With r²SCAN+rVV10, we obtain for the band of the rock of CH3 bonded to N (the highest in wavenumber of 3 such; 3 modes per cell) at the reacting site after the step Zr-O-H* + Hf(NMe2)4 → Zr-O-Hf(NMe2)3* + HNMe2 (earlier: ZrCl4 binds at O-H and loses Cl as HCl, then H2O replaces the grafted group's Cl with OH, releasing HCl (three times)) on (101) surface of α-cristobalite SiO$_2$ with 4.9 Q³ silanols/nm² (A$_{cell}$ = 1.6 nm²) (remark: such values missed their lab check in r2SCAN+rVV10; the product may have lower forms) an intensity-weighted ⟨ν̃_harm⟩ of 1281 1/cm.